DFT results

bismuth sulfide bromide, free-standing 2D crystal, +1.5% equibiaxial in-plane strain | PBEsol | electron affinity 5.2 eV
TiSn2S3Se3, free-standing 2D crystal, uniaxial strain of -1% parallel to the shortest primitive vector | r2SCAN (remark: doubtful) | electron affinity 6.0 eV
CdMnCl4, free-standing 2D crystal, uniaxially strained in-plane by -1%, normal to a shortest lattice vector | PBE | electron affinity 4.2 eV
WSSe, free-standing 2D crystal | LAK (remark: doubtful) | electron affinity 4.3 eV